According to SG4, the copper indium scandium oxide Cu₃In₂ScO₆ (C2/m) (remark: doubtful) has a hole effective mass (harmonic mean over directions) of 2.780 m_0.
At the r2SCAN+D3(BJ) level, As2SSe2 (R-3m) shows a hole effective mass (harmonic mean over directions) of 0.456 m_0.
At the AM05 level, wolframite-type NbGaO₄ (remark: doubtful) shows a hole effective mass (harmonic mean over directions) of 2.068 m_0.
At the OFR2 level, SrSbAsO6 (P312) (remark: doubtful) shows a hole effective mass (harmonic mean over directions) of 4.274 m_0.
At the GGA-PBEsol level, Cu₂SiO₃ (Cmc2₁) shows a hole effective mass (harmonic mean over directions) of 1.333 m_0, a Hill shear modulus of 16.56 GPa, a Young's modulus (Voigt–Reuss–Hill average) of 42.44 GPa, a Poisson's ratio (Hill) of 0.282 and a longitudinal wave speed cL in a polycrystal of 3.549 km/s.
At the SCAN+rVV10 level, Al₆GaSb₄As₃ (R3m) shows a hole effective mass (harmonic mean over directions) of 0.189 m_0.
At the BEEF-vdW level, Rb4ZnP2 (R-3m) shows a hole effective mass (harmonic mean over directions) of 2.235 m_0.
According to r²SCAN, SnCdRbKCl₆ (R3) has a hole effective mass (harmonic mean over directions) of 0.846 m_0 and a largest normal-mode wavenumber at the simulation cell's Brillouin-zone center of 261.1 cm⁻¹.
According to LAK, Ba2PtH4 (I4/mmm) (remark: doubtful) has a hole effective mass (harmonic mean over directions) of 1.192 m_0.
At the DFT-LDA level, Bi3SbS4Br4 (P1) shows a hole effective mass (harmonic mean over directions) of 0.985 m_0.
At the rVV10 level, NbS₂F₂ (P-1) (remark: doubtful) shows a hole effective mass (harmonic mean over directions) of 3.856 m_0.
According to r²SCAN, Ga4AlAs3N2 (C2) has a hole effective mass (harmonic mean over directions) of 0.881 m_0, a largest normal-mode wavenumber at the simulation cell's Brillouin-zone center of 585.6 cm⁻¹ and a formation energy referenced to the I-4 phases of Ga₄AlN₅ and Ga₄AlAs₅ of 180.6 meV per atom.